Simulation summary

## O-precovered Ru(10-15) (8.9 O per nm²) with adsorbed N2H4, periodic surface cell of 1.35 square nanometres
rev-vdW-DF2 results
remark: the layer rearranges into a higher form than its reference, and a lower one may exist; the search may have missed a lower arrangement of the layer
Bader net charge Q_ads: 0.36 e
Δφ on adsorption: -1.24 eV
highest harmonic wavenumber of the adsorbate: 3390 cm⁻¹

## SiCl4 on Si-terminated Mo3Si(110) with 11.8 N atoms per nm² preadsorbed, periodic surface cell of 1.35 square nanometres
rev-vdW-DF2 results
remark: the surface itself rearranges; the layer rearranges into a lower form than its reference; may include a further rebuilding of the surface
Bader net charge Q_ads: -0.01 e
Δφ on adsorption: -0.18 eV
highest harmonic wavenumber of the adsorbate: 598 cm⁻¹

## CF2 adsorbed on fluorinated bixbyite In2O3(111), with 10.1 F per nm², coverage 0.56 per nm², intact
r2SCAN+rVV10 results
remark: electrons probably enter the slab's conduction band, so it's sensitive to the cell and method; a lower structure may have been missed; one of several forms of this termination
sum of the net atomic Bader charges over the adsorbate: 1.18 e
vacuum-level change caused by the adsorbate: -0.93 eV

## SF6 adsorbed on bare rutile SnO2(110), coverage 0.78 per nm², intact
r2SCAN+rVV10 results
sum of the net atomic Bader charges over the adsorbate: -0.01 e
vacuum-level change caused by the adsorbate: -0.48 eV

## Al(CH3) surface species on a NiAl(100) slab with aluminum termination
rev-vdW-DF2 results
Bader net charge Q_ads: 0.27 e
change in work function due to adsorption of one adsorbate per 1.0 nm²: 0.20 eV
highest harmonic wavenumber of the adsorbate: 3015 cm⁻¹

## atomic Cl on tetragonal-phase WSi2(112), Si termination, precovered by 4.0 N(CH3)2 groups per nm², periodic surface cell of 1.24 square nanometres
rev-vdW-DF2 results
Bader net charge Q_ads: -0.74 e
Δφ on adsorption: 0.22 eV
highest harmonic wavenumber of the adsorbate: 273 cm⁻¹

## Rh(CH2CHCH2)(CO)2 adsorbed on Si-terminated MnP-type RhSi(011) (axes b < a < c) precovered with 12.6 Si per nm², periodic surface cell of 1.58 square nanometres
rev-vdW-DF2 results
remark: an adsorbed state may be short-lived; the search may have missed a lower arrangement of the layer
Bader net charge Q_ads: -1.03 e
Δφ on adsorption: -0.12 eV
highest harmonic wavenumber of the adsorbate: 3113 cm⁻¹

## HNMe2 adsorbed on bare tetragonal SrTiO3(001), SrO-ended, molecularly adsorbed at 0.83 per nm²
r2SCAN+rVV10 results
remark: the real surface's reconstruction is left out
sum of the net atomic Bader charges over the adsorbate: -0.05 e
vacuum-level change caused by the adsorbate: 0.01 eV

## Al(CH3)3 on Al-terminated RuAl(100) with 13.0 F atoms per nm² preadsorbed, periodic surface cell of 1.07 square nanometres
rev-vdW-DF2 results
remark: the surface itself rearranges; the layer rearranges into a higher form than its reference, and a lower one may exist
Bader net charge Q_ads: 0.17 e
Δφ on adsorption: -1.57 eV
highest harmonic wavenumber of the adsorbate: 3044 cm⁻¹

## AsH3/GaN(10-10), clean surface, molecularly adsorbed at 1.01 per nm²
r2SCAN+rVV10 results
sum of the net atomic Bader charges over the adsorbate: 0.16 e
vacuum-level change caused by the adsorbate: -0.76 eV

## F-precovered (13.2 atoms/nm²), Si-terminated C54-TiSi2(111) with adsorbed Si2Cl6, periodic surface cell of 1.36 square nanometres
rev-vdW-DF2 results
remark: the surface itself rearranges; the layer rearranges into a lower form than its reference; the layer has a lower arrangement that the search missed; the search may have missed a lower arrangement of the layer; may include a further rebuilding of the surface; the layer is metastable
Bader net charge Q_ads: 0.04 e
Δφ on adsorption: 0.05 eV
highest harmonic wavenumber of the adsorbate: 585 cm⁻¹

## octafluorocyclobutane adsorbed on bare Pd(111), molecularly adsorbed at 0.95 per nm²
r2SCAN+rVV10 results
sum of the net atomic Bader charges over the adsorbate: -0.08 e
ΔΦ: -0.23 eV